Simulation summary

When NbSc3O (Pm-3m, #221) is calculated with r2SCAN, the formation energy is -1.16 eV per atom.
When RuCoSr2O6 (C2/m, #12) is calculated with r²SCAN+U, the formation energy is -2.13 eV per atom.
When C12H15ClN2OS (P-1, #2) is calculated with r²SCAN+rVV10, the formation energy is -0.13 eV per atom.
When AgNaSe (P4/nmm, #129) is calculated with r2SCAN, the formation energy is -0.75 eV per atom.